K2HfCl2I4 [#12], uniaxially strained by +1.2% along [001]
functional: PBEsol
mean high-frequency relative permittivity: 3.977
orientationally averaged refractive index in the long-wavelength limit: 1.994

BaSrCu2Zn2 [#164]
functional: r2SCAN+SOC
E_f: -0.12 eV atom⁻¹

Sb3AlSe2S2Te2 [#8]
functional: r2SCAN+D3(BJ)+SOC
remark: doubtful
electron band mass: 0.36 m₀

SrMgZnGa2 [#119]
functional: PBEsol
K0: 51 GPa